Computed values

r2SCAN run on Sn2Ge3SeTe4 (Imm2), (100) surface, 4.2 Å film finished: theoretical band gap Eg = 0.46 eV
HSE06 run on Sr2Rh3Sb4 (Fmmm), (001) surface, 6.6 Å film finished: theoretical band gap Eg = 0.00 eV
HSE06 run on Ni₂PtCo₃, thin film exposing the (100) face, about 11 Å thick (on the ordered crystal's own axes), with Cu for the outermost Ni finished: theoretical band gap Eg = 0.00 eV
HSE06 run on Fe₄As₄SbP₃ (Cm, no. 8) finished: theoretical band gap Eg = 1.30 eV